Calculated properties

Within r²SCAN, the (11-20) surface of In3Ag2K (space group P6/mmm) is found to have a work function of 3.56 eV. The (40-1) surface of Nb4Ru (space group C2/m) was studied in r²SCAN, where its work function equals 4.52 eV. Within PBEsol, the (101) surface of PtHfGe (space group Pnma) is found to have a work function of 4.07 eV. The (211) surface of Cu8Mg (space group I4/mmm) was studied in r²SCAN, where its work function equals 4.27 eV. The (105) surface of Y2SrO2 (space group I4/mmm) was studied in r²SCAN+rVV10, where its work function equals 2.97 eV. The (011) surface of SnGaCa2N (space group P2_1/m) was studied in r²SCAN, where its work function equals 2.88 eV. The (0001) surface of BiSb2Te3 (space group P-3m1) was studied in r²SCAN+rVV10, where its work function equals 4.55 eV. Within r²SCAN, the (011) surface of ordered Na0.75Li0.25 (space group Immm) is found to have a work function of 2.63 eV. The (10-10) surface of TlTi2C (space group P6_3/mmc) was studied in PBEsol, where its work function equals 4.04 eV. Within r²SCAN, the (121) surface of NiCoZr (space group Imma) is found to have a work function of 3.99 eV. Within r²SCAN, the (210) surface of BeRh2Ti (space group Fm-3m) is found to have a work function of 3.97 eV. Within r²SCAN, the (110) surface of TaZn2Al (space group P4/mmm) is found to have a work function of 4.27 eV. The (112) surface of Eu4In2N (space group I41/amd) was studied in r²SCAN, where its work function equals 2.45 eV. Within r²SCAN+rVV10, the (11-20) surface of ordered Cs0.25K0.75 (space group P6_3/mmc) is found to have a work function of 2.14 eV. Within r²SCAN, the (11-20) surface of Co3Ta2Si (space group P6_3/mmc) is found to have a work function of 4.40 eV. The (113) surface of Pd8Ga2Te (space group P4/mmm) was studied in r²SCAN, where its work function equals 4.71 eV. The (101) surface of BePt2Ta (space group P4/mmm) was studied in r²SCAN, where its work function equals 4.84 eV. Within RPBE, the (100) surface of TlAs (space group C2/m) is found to have a work function of 3.06 eV. The (10-12) surface of AlNb4C3 MAX phase was studied in r²SCAN, where its work function equals 3.53 eV. Within r²SCAN, the (001) surface of Al4Mg8La (space group I4/mmm) is found to have a work function of 4.11 eV. The (041) surface of W7Mo5 (space group Cmmm) was studied in r²SCAN, where its work function equals 4.27 eV. The (100) surface of Hf2ScSb (space group I-4) was studied in r²SCAN, where its work function equals 3.38 eV. The (010) surface of Sr8Fe3N8 (space group C2/m) was studied in r²SCAN, where its work function equals 2.52 eV. The (20-25) surface of Ir3FeSm2 (space group R-3m) was studied in r²SCAN, where its work function equals 3.38 eV. The (221) surface of Zn2TiGe (space group P4/mmm) was studied in PBEsol, where its work function equals 4.27 eV. Within r²SCAN, the (012) surface of CuSc2Ge (space group P2_1/m) is found to have a work function of 3.88 eV. Within r²SCAN, the (130) surface of Ni7Hf2 (space group C2/m) (spin-unpolarized) is found to have a work function of 4.35 eV. Within r²SCAN+rVV10, the (101) surface of CrLaSb3 (space group Pbcm) is found to have a work function of 4.09 eV. The (02-21) surface of Cd2Rh3Ni (space group R-3m) (spin-unpolarized) was studied in r²SCAN, where its work function equals 4.66 eV. Within r²SCAN, the (40-1) surface of Ni4Au2Si7 (space group C2/m) (no spin) is found to have a work function of 4.78 eV. The (11-20) surface of Nd3MgIn2 (space group P-3m1) was studied in r²SCAN, where its work function equals 3.33 eV. Within r²SCAN+rVV10, the (010) surface of Sn5Rh3La2 (space group Ibam) is found to have a work function of 3.93 eV.